With ωB97M-V//r²SCAN+rVV10, we obtain for HfCl$_{4}$ adsorbed on the clean m-ZrO$_{2}$(001) surface (coverage 0.93 per nm², intact) (remark: not checked against measurements; partly dissociated, with a bond stretched by over 18%; the surface is metastable, as it has a lower form; a bond of the surface opens) a binding energy to the surface (negative if bound) of -4.61 eV.